DFT results

When cubic cadmium selenide [F$\bar{4}$3m] (temperature: 300) is calculated with r2SCAN+rVV10, the c-axis κ$_{lat}$ at room temperature from first-principles Boltzmann transport (r²SCAN) is 7.07 W m-1 K-1. Measurements on CdSe (hexagonal, P63mc) find a thermal conductivity of 6.9 W/(m K) (single crystal, along c, undoped).
We ran DFT-r2SCAN on Ti4P3S [P63/mmc] (remark: the magnetic order is undecided) and found that its site magnetic moment (max.) is 0.40 μB, its μ$_{0M}$ is 0.12 T, its magnitude of the spin polarisation P at the Fermi energy is 1 % and its energy of the lowest non-ferromagnetic order relative to the ferromagnetic state is 2 meV per magnetic atom.
When L12 TaCo3 [Pm-3m] is calculated with DFT-r2SCAN, the incompressibility is 251 GPa.
When Ni$_{3}$Hg$_{2}$O$_{8}$ [C2/m] is calculated with r2SCAN+U+rVV10, the incompressibility is 161 GPa.
We ran the Bethe-Salpeter equation (on r2SCAN's bands) on tin tungstate [C2/c] and found that its BSE-calculated electron–hole binding energy of the lowest-lying spin-singlet exciton is 0.375 eV, its energy of the first bright exciton relative to the lowest singlet exciton is 0.000 meV, its energy of the first non-dark singlet exciton relative to the lowest singlet is 0.000 meV, its total oscillator strength per unit volume of the lowest-energy bright exciton is 2.33 per nm³, its first bright exciton's oscillator strength in its most strongly absorbed polarisation is 7.0 per nm³ and its exciton singlet–triplet splitting is 88.3 meV.
We ran DFT-HSE06 on HgTl$_{2}$S$_{2}$ [I4/mmm] and found that its computed energy gap is 0.78 eV.
We ran phonons at Γ and the response to a field (r2SCAN) on palladium(II) bromide [R$\bar{3}$] and found that its relative permittivity ε$_{r}$ (static, AMSET input) is 6.9 and its effective polar optical phonon energy is 19 meV.
When Pt$_{3}$CuO$_{4}$ [Cmmm] is calculated with r2SCAN+rVV10 (remark: the magnetic order is undecided), the magnetic moment per atom is 0.07 Bohr magnetons per atom.
When Lu$_{4}$Li$_{2}$Na$_{4}$O$_{9}$ [P2$_{1}$/m] is calculated with DFT-HSE06, the ΔH$_{f}$ is -2.65 eV atom⁻¹.
We ran r2SCAN+U on CrMg$_{2}$Na$_{4}$SiO$_{8}$ [P1] and found that its theoretical density is 2.78 g/cm³ and its energy relative to the most stable decomposition products is 49 meV atom⁻¹.
We ran DFT-r2SCAN on Al$_{2}$BeSiN$_{4}$ [I$\bar{4}$] (temperature: 300, grain: 20) and found that its c-axis κ$_{lat}$ at room temperature from first-principles Boltzmann transport (r²SCAN) is 123.21 W m-1 K-1.
We ran DFT-r2SCAN on Zn$_{5}$CuPd$_{3}$ [P$\bar{3}$1m] and found that its theoretical density is 9.57 g/cm³, its energy relative to the most stable decomposition products is 38 meV atom⁻¹, its cohesive energy per atom is 3.02 eV atom⁻¹ and its density of states at the Fermi level is 0.32 per eV per atom.